Calculated properties

TlIn5S8 (No. 8)
functional: r2SCAN+rVV10
formation energy: -0.76 eV/atom